crystal & case & functional & remark & thermochemical threshold E_th(0 K) [eV] \\
\hline
dissociative ionization of gas-phase RuH2(PF3)3 by electron impact to give RuH(PF3)3⁺ + H + 2e⁻ & - & r2SCAN-D4//ωB97X-D3(BJ) & not checked against measurements & 10.26 \\
gas-phase ion-pair formation e⁻ + Ti(OiPr)4 → Ti(OiPr)3⁺ + OiPr⁻ + e⁻ & - & PBE0-D3(BJ)//ωB97X-D3(BJ) & not checked against measurements & 8.66 \\
gas-phase dissociative electron attachment e⁻ + ZnCpCl → ZnCl⁻ + Cp & - & ωB97M-V//ωB97X-D3(BJ) & not checked against measurements & 0.77 \\
gas-phase dissociative ionization e⁻ + SiMe2Br → SiMe2⁺ + Br + 2 e⁻ & - & CCSD(T)//ωB97X-D3(BJ) & not checked against measurements & 10.87 \\
gas-phase dissociative electron attachment e⁻ + n-C6H14 → CH3CHCH2CH2CH2CH3⁻ + H & parent molecule: hexane & CCSD(T)//ωB97X-D3(BJ) & not checked against measurements & 4.25 \\
dissociative attachment of a free electron to an isolated SbI molecule to form Sb⁻ and I & - & PBE0-D3(BJ)//ωB97X-D3(BJ) & not checked against measurements & 1.13 \\
Br-loss channel forming SiHClBr⁻ in DEA to gaseous SiHClBr2 & - & CCSD(T)//ωB97X-D3(BJ) & not checked against measurements & 1.44 \\
the gas-phase ion-pair formation e⁻ + BFCl2 → BFCl⁺ + Cl⁻ + e⁻ & - & CCSD(T)//ωB97X-D3(BJ) & not checked against measurements & 9.47 \\
gas-phase dissociative electron attachment e⁻ + B(SMe)3 → B(SMe)2⁻ + SMe & - & r2SCAN-D4//ωB97X-D3(BJ) & not checked against measurements & 3.21 \\
dissociative electron attachment to gas-phase GeH2(CO) producing GeH2⁻ and CO & - & ωB97M-V//ωB97X-D3(BJ) & not checked against measurements & -0.40 \\
dissociative ionization of gas-phase WSCl4 by electron impact to give WCl4⁺ + S + 2e⁻ & - & r2SCAN-D4//ωB97X-D3(BJ) & not checked against measurements & 12.23 \\
gas-phase dissociative electron attachment e⁻ + Et2S2 → CH3CH2SS + C2H5⁻ & parent molecule: diethyl disulfide & r2SCAN-D4//ωB97X-D3(BJ) & not checked against measurements & 2.58 \\
Cl-loss channel forming ZrFCl2⁻ in DEA to gaseous ZrFCl3 & - & B2GP-PLYP-D3(BJ)//ωB97X-D3(BJ) & not checked against measurements; a ground state's spin is unsure & 3.72 \\
the gas-phase dissociative ionization e⁻ + MoClBr2 → MoBr2 + Cl⁺ + 2 e⁻ & - & PBE0-D3(BJ)//ωB97X-D3(BJ) & not checked against measurements & 16.89 \\
BCl2⁻ formation from gaseous BCl2(AsH3) by electron-induced dipolar dissociation with loss of AsH3⁺ & - & B2GP-PLYP-D3(BJ)//ωB97X-D3(BJ) & not checked against measurements & 8.85 \\
gas-phase dissociative electron attachment e⁻ + SnH3Me → SnH2Me⁻ + H & - & PBE0-D3(BJ)//ωB97X-D3(BJ) & not checked against measurements & 1.46 \\